[B3LYP-D4/C-PCM] second intermediate in the aqueous cleavage of the Si-Si bond of SiF3-Si(SiH3)(GeH3)2 (a cluster model of SiGe) by F⁻, 3 further explicit waters, etchant at 1 mol/L, associative path; at this point: adduct: Si-Si distance (bond to the leaving group) = 2.418 Å, Si-O distance (new bond) = 1.984 Å, angle between the new bond and the bond to the leaving group = 92 degrees
[B3LYP-D4/C-PCM] transition state in the aqueous cleavage of the Si-Si bond of Si(OH)-Si at a corner of a ten-atom cage cut from silicon and capped with H, as on a (111) face (a cluster model of silicon) by acid hydrolysis with H3O⁺, 3 further explicit waters, etchant at 1 mol/L, direct path with no adduct; at this point: Si-O forms, Si-Si breaks and 3 H transfers: Si-Si distance (bond to the leaving group) = 3.763 Å, magnitude of the imaginary frequency = 37 cm-1, Si-O distance (forming bond) = 1.692 Å, angle between the forming bond and the bond to the leaving group = 163 degrees